Calculated properties

We ran GGA-PBE on Mg3VAl9Si5 (space group P-62m) and found that its net spin moment is 0.00 μB per atom.

We ran HSEsol on Co2Pd2Cu3 (space group Imm2) and found that its net spin moment is 0.71 μB per atom.

When W3Ni (space group Pm-3n) (using the Cr3Ni cell parameters) is calculated with GGA-PBEsol, the net spin moment is 0.00 μB per atom.

When MnFePdNi5 (space group P4/mmm) is calculated with GGA-PBEsol, the net spin moment is 1.20 μB per atom.

We ran GGA-PBEsol on VAu2 (space group Cmcm) (under uniaxial strain of -3% in the [100] direction) and found that its net spin moment is 0.00 μB per atom.

When Ti2Cu3 (space group I4/mmm) (sheared by +1.5% between the [001] and [100] axes) is calculated with HSE06 hybrid DFT, the net spin moment is 0.31 μB per atom.

When beta-MnO2 (space group P42/mnm) (biaxially strained by +1.5% in the (001) plane) is calculated with TASK, the net spin moment is 0.00 μB per atom.

When Co4Ga3Sn (space group R-3m) is calculated with AM05, the net spin moment is 0.21 μB per atom.

We ran r2SCAN meta-GGA on FeGe2 (space group C2/m) and found that its net spin moment is 0.36 μB per atom.

When HfV3S5Te3 (space group P3m1) is calculated with r2SCAN+D3(BJ), the net spin moment is 0.31 μB per atom.

When Fe5Co2Pt (space group R3m) (+4.5% biaxial strain in the (0001) plane) is calculated with HSE06 hybrid DFT, the net spin moment is 2.51 μB per atom.

When VTe2 (space group R3m) (at 0.5 gigapascals) is calculated with MS-B86bl, the net spin moment is 0.33 μB per atom.